DFT results

PET-OMat-S (machine-learned potential) predicts that Ti5NbC2N2 (C2, monoclinic) (+2% (001) biaxial strain) has a strain energy per atom of 11.60 meV per atom and an avg. in-plane stress (+ = tension) of 7.665 GPa. DFT-PBE gives ordered Si1.5Ge0.5C (Imm2, orthorhombic) (-3% (001) biaxial strain) (remark: doubtful) a strain energy per atom of 16.94 meV per atom. DFT-PBEsol predicts that Ba4Zr2SnPbO12 (I4/mmm) (+1.12% shear strain between [110] and [001]) has a strain energy per atom of 0.458 meV per atom and a shear stress of 0.889 GPa. PET-OMAD-S (machine-learned potential) predicts that Cs4HgCdTe2 (R-3m) (-1% biaxial strain in the (0001) plane) has a strain energy per atom of 0.917 meV per atom and an avg. in-plane stress (+ = tension) of -0.353 GPa. DFT (LDA) predicts that ordered GeS0.25Te0.75 (Pm, monoclinic) (+3% (010) biaxial strain) has a strain energy per atom of 11.41 meV per atom and an avg. in-plane stress (+ = tension) of 2.476 GPa. PET-OMAD-S (machine-learned potential) predicts that Sn2CuPt (P-3m1, trigonal) (+0.8% (0001) biaxial strain) has a strain energy per atom of 1.340 meV per atom and an avg. in-plane stress (+ = tension) of 1.357 GPa. PET-OMat-S (machine-learned potential) gives PtGe2 (Pnnm) (+3% shear strain between [010] and [100]) a strain energy per atom of 3.489 meV per atom and a shear stress of 1.935 GPa. PET-MAD-S 1.6 (machine-learned potential) gives CuNaSe (P4/nmm, tetragonal) ([110] axis strained uniaxially by -1.2%) a strain energy per atom of 0.384 meV per atom and a stress along the uniaxial loading direction (positive for tension) of -0.576 GPa.